| Compound | Method | Remark | Log10 of the equilibrium constant at 25 °C |
|---|---|---|---|
| the aqueous equilibrium [TeCl(OH)3(H2O)2] + Cl⁻ + H⁺ ⇌ [TeCl2(OH)2(H2O)] + 2 H2O | r2SCAN-D4/SMD//B3LYP-D4 with no outer waters and a literature proton hydration energy | not checked against measurements, and ωB97M-V/SMD's mean absolute error on binding constants is 8.1 log units | 8.0 |